Task: estimate the transition-state theory on rev-vdW-DF2//r2SCAN+rVV10 (no better than guessing on published processes) result for the initial uptake of tetrakis(dimethylamido)hafnium with no inhibitor on bare W(110) versus bare amorphous HfO2 (precursor at 10 Pa) (remark: this method missed its lab check on sticking probabilities; first steps on ideal surfaces, not a film's selectivity; one patch of a glass that a learned potential made; this approach missed its lab check on selectivity; uptake on W(110) may be too high; uptake on bare HfO2 may be too high).
Answer: log10 of the uptake rate on W(110) over that on bare HfO2 (150 °C) 0.0, log10 of the uptake rate on W(110) over that on bare HfO2 (250 °C) 0.0 and log10 of the uptake rate on W(110) over that on bare HfO2 (350 °C) 0.0